DFT results

1. YMnCo4 (F-43m), neutral Co_Y, 24-atom simulation cell, with respect to the elemental phases: r²SCAN defect formation enthalpy ΔH_f 1.18 eV
2. Au2InAl3 (P-4m2), neutral Au_In, 24-atom simulation cell, with respect to the elemental phases: SCAN+rVV10 (remark: doubtful: it includes the strain energy of another functional's geometry) defect formation enthalpy ΔH_f 0.50 eV
3. Y2RhPd (P4/mmm), neutral Vac_Pd, 32-atom simulation cell, with respect to the elemental phases: PBEsol defect formation enthalpy ΔH_f 1.86 eV
4. CdHg4Se3Te2 (Cm), neutral Vac_Hg (site 1 of 4), 30-atom simulation cell, with respect to the elemental phases: r²SCAN+D3(BJ) (remark: doubtful: it includes the strain energy of another functional's geometry) defect formation enthalpy ΔH_f 2.03 eV
5. KIBr2 (R-3m), neutral Vac_Br, 28-atom simulation cell, with respect to the elemental phases: LDA (remark: doubtful: it includes the strain energy of another functional's geometry) defect formation enthalpy ΔH_f 2.12 eV
6. Ba2YAuO6 (Fm-3m), neutral Y_Au, 40-atom simulation cell, with respect to the elemental phases: SevenNet-0 (machine-learned potential) defect formation enthalpy ΔH_f -7.19 eV
7. ScZrTaO6 (P42nm), neutral Zr_Ta, 36-atom simulation cell, with respect to the elemental phases: r²SCAN defect formation enthalpy ΔH_f 1.38 eV
8. Rh2Ga5 (P-1), neutral B_i, 28-atom supercell, Ga-rich conditions: WC (remark: doubtful: it includes the strain energy of another functional's geometry) defect formation enthalpy ΔH_f 1.96 eV